formula & space group & theory & remark & bulk modulus B [GPa] \\
\hline
Ga3B2Bi5 & I-4m2, no. 119 & PBEsol & - & 53 \\
RuCuGa & P4/nmm, no. 129 & PBEsol & - & 185 \\
Rh2PtCu2Al3 & Cmm2, no. 35 & PBEsol & - & 186 \\
Ir2Si & Fm-3m & HSE06 & - & 282 \\
TiPtPd2 & Cmcm & SevenNet-0 (machine-learned potential) & - & 178 \\
BeCd3Se2Te2 & C2, no. 5 & PBEsol & - & 51 \\
ZrPt6Al & P4/mmm, no. 123 & EAM (force field) & - & 186 \\
IrPtSn4 & P4/mmm, no. 123 & LDA & - & 131 \\
Pt2In2Sn & P-3m1, no. 164 & PBEsol & - & 123 \\
LaInSe2 & P21, no. 4 & PBEsol & doubtful: it relaxed to a cell whose proportions differ from the given one's by over 8% & 50 \\
ZrPd2Au & I4/mmm, no. 139 & MACE-MPA-0 (machine-learned potential) & - & 180 \\
Tl4GeSb2Te & I-42m, no. 121 & PBEsol & - & 35 \\